Simulation summary

- amorphous In-Ga-Zn-O (In:Ga:Zn = 2:1:1), O atom (bonded to 2 In, 1 Ga and 1 Zn; 2.78 Å from the defect) at an O vacancy with one H 2.3 Å away (charge -1; as H on metal; the missing O was bonded to 1 In and 2 Ga; the metals nearest to the vacant site are Ga at 1.7 Å, In at 1.7 Å, Ga at 2.2 Å, Zn at 3.2 Å and In at 3.2 Å): r2SCAN (remark: such values missed their lab check; a learned potential made the glass; it may ionize in a larger cell; metals trap two of the electrons, and in HSE06 such forms are almost never as stable as charge +1) oxygen-17 quadrupolar coupling C_Q -2.38 MHz, asymmetry ηQ of the quadrupole coupling tensor 0.32
- single Ir adatom at an A step (with a square microfacet) of Au(111): transition-state theory on PBEsol with r2SCAN+rVV10's prefactor (remark: the same calculation in r2SCAN+rVV10 missed its lab check on barriers; the adatom is metastable, as it's lower once it enters or rearranges the surface) hopping rate per path along the step edge, at its foot, at 25 °C 6.2e-05 s⁻¹, hopping rate per path along the step edge, at its foot, at 100 °C 0.14 s⁻¹, hopping rate per path along the step edge, at its foot, at 250 °C 940 s⁻¹, hopping rate per path along the step edge, at its foot, at 400 °C 120000 s⁻¹